{"formula": "Cd5ZnO6", "sg": "P-4m2", "xc": "HSE06 hybrid DFT", "density [g/cm³]": 5.269, "mean distance to the nearest neighbour [Å]": 2.101, "lattice constant a [Å]": 6.150, "lattice constant c [Å]": 6.029, "mean distance from Cd to its 4 nearest neighbours [Å]": 2.193}
{"formula": "TiMoRu₆", "sg": "P4/mmm, #123", "xc": "PET-OMat-S (machine-learned potential)", "formation energy [eV/atom]": -0.09}
{"formula": "AuPt", "sg": "P-6m2, #187", "xc": "HSE12s", "calculated band gap [eV]": 0.00, "measured": "Au0.5Pt0.5 (alloy): band gap 0 eV (metallic, no gap)"}
{"formula": "GaAl2N3", "sg": "P-3m1", "xc": "DFT (PBEsol)", "lowest optical phonon at the zone centre (negative if imaginary) [cm⁻¹]": 168.2, "mean lattice thermal conductivity at 300 K [W/(m K)]": 19.45, "lattice thermal conductivity across the c axis at 300 K [W/(m K)]": 20.69, "lattice thermal conductivity along the c axis at 300 K [W/(m K)]": 16.97, "mean lattice thermal conductivity at 300 K with a single isotope of each element [W/(m K)]": 19.56}
{"formula": "SrCu₂Te₂", "sg": "I4/mmm, #139", "xc": "PET-MAD-S 1.6+D3(BJ) (machine-learned potential)", "remark": "without LO-TO splitting", "highest zone-center phonon [cm-1]": 150}
{"formula": "Lu2YAlO6", "sg": "R-3", "xc": "HSE06 hybrid DFT", "calculated band gap [eV]": 5.68}
{"formula": "NbMo₂Cu", "sg": "P4/mmm, #123", "xc": "HISS", "volume [Å³/atom]": 15.0}
{"formula": "epsilon1-Cu3Ge", "sg": "Pmmn", "xc": "HSE06 hybrid DFT", "remark": "without LO-TO splitting", "highest zone-center phonon [cm-1]": 230}